Calculations on ZrTa2Se6 (C2/m) with r²SCAN+rVV10 yield an average voltage vs. Li down to 0.05 V of 1.27 V, a Li storage capacity down to 0.05 V of 347 mAh/g and a ΔV/V (Li half-cell, discharged to 0.05 V) of 82 %.